DD-PBE0 on HSE06 geometries predicts that Al$_{La}$ in hexagonal La$_2$O$_3$ (charge +1, spin 1/2, about Cs symmetry, nucleus: La with 7 O at 2.34 to 2.80 Å, 2.8 Å from the atom with the most spin, mean of 2 alike) (remark: the isotropic part lacks core polarization) has an isotropic hyperfine constant a$_{iso}$ of ¹³⁹La of -10.3 MHz and a lanthanum-139 axial hyperfine parameter b (with A∥ = a + 2b) of -1.00 MHz.